Simulation summary

SevenNet-0 (machine-learned potential) gives MgCdSn2O6 in R3 a V/N of 13 Å^3/atom.
r2SCAN gives a neutral Li-on-Fe antisite in LiFeO3 in R-3 (40-atom cell) an average outward breathing displacement of the defect's nearest neighbours of 0.181 angstrom and a max. displacement of host atoms of 0.276 angstrom.
r2SCAN predicts that monoclinic ordered Ag2GeS2Te0.5Se0.5 in Cm has a V/N of 24 Å^3/atom.
OFR2 predicts that monoclinic WAs2 in C2/m has a N(E) within ~0.4 eV of EF of 0.405 states/eV per atom.